| Formula | Space group | Functional | Formation energy from the elements [eV/atom] | observed |
|---|---|---|---|---|
| AgSnAsSe3 | P21/m | r2SCAN+rVV10 | -0.18 | - |
| Cs1 Se2 Si1 Te1 Tl1 | C2/m | r2SCAN+rVV10 | -0.75 | - |
| Y3Ru2Rh | P4/mmm | r2SCAN | -0.50 | - |
| Ca3 Mg4 Pt4 | Immm | r2SCAN | -0.83 | - |
| Al1 Ni12 Sb3 | P4/mmm | r2SCAN | -0.18 | - |
| Ca1 Ir1 P1 | I41md | r2SCAN | -1.07 | - |
| Cu1 Li6 O4 | P42/nmc | r2SCAN | -1.73 | - |
| Ga3 Pt1 Sc2 | P3m1 | r2SCAN | -0.88 | - |
| Nb1 P2 Si2 Ta1 | P4mm | r2SCAN | -0.69 | - |
| ordered InI0.75Br0.25 | P2/c | r2SCAN+rVV10 | -0.54 | - |
| Pd3CuAg2 | Cmmm | r2SCAN | -0.06 | - |
| Au1 K1 Pu1 S3 | Cmcm | r2SCAN+rVV10 | -1.36 | - |
| Ba1 Ga1 La1 | P4/nmm | r2SCAN | -0.43 | - |
| Ni2 Ti4 Zn5 | P2/m | r2SCAN | -0.25 | - |
| SrLu2S4 | Pnma | r2SCAN | -2.41 | - |
| Ag2 Ga1 In1 Sc4 | R-3m | r2SCAN | -0.46 | - |
| Y3Pd2Ge4 | C2/m | r2SCAN | -0.93 | - |
| Cs2 O8 P2 Pu1 | P-3m1 | r2SCAN | -2.73 | - |
| Br8 Cs2 Hg1 Pb3 | R3m | r2SCAN+rVV10 | -1.17 | - |
| Cu1 Mg14 Zr1 | Amm2 | r2SCAN | 0.04 | - |
| B4 Ba5 F2 O12 Zn2 | C2/c | r2SCAN | -2.92 | - |
| As3 Sc2 Y1 | Immm | r2SCAN | -1.64 | - |
| Fr2LiCmBr6 | Fm-3m | r2SCAN+rVV10 | -2.03 | - |
| Rh1 Ti7 | Immm | r2SCAN | -0.20 | - |
| Ag1 Mg1 O6 Pt2 | Cmmm | r2SCAN | -0.99 | - |
| Rb2GaB5O10·4H2O | C2221 | r2SCAN | -1.93 | - |
| At1 Se4 Ta1 | P-1 | r2SCAN+rVV10 | -0.49 | - |
| post-perovskite Fe2O3 | Cmcm | r2SCAN+U | -1.53 | Fe2O3 (α, R-3c): formation enthalpy -824.2 kJ/mol (298 K) |
| Gd1 Se3 Tl1 Zn1 | Cmcm | r2SCAN+rVV10 | -1.29 | - |
| Ag2 Mg4 Pt1 | R-3m | r2SCAN | -0.37 | - |
| Al2 Ir2 Mn1 Ni2 Ti1 | P-4m2 | r2SCAN | -0.76 | - |
| Al2 Ba1 Mg3 | C2/m | r2SCAN | -0.13 | - |